| crystal | symmetry | system | method | tensile surface stress averaged over directions [N/m] |
|---|---|---|---|---|
| Sc6Te2Se | C2/m | (010)-oriented surface, terminated by Sc6Te2Se over Sc6Te2Se | r2SCAN | 1.0 |
| MnCo3Ga4 | P4/mmm | (104) surface, ending in MnCo3Ga4 over MnCo3Ga4 | r2SCAN | 2.4 |
| Ta5S8 | C2/m | (201)-oriented surface, terminated by Ta over S | r2SCAN+rVV10 | 0.5 |
| AgPtB | R-3m | (10-14)-oriented surface, terminated by B over Pt | r2SCAN | 1.3 |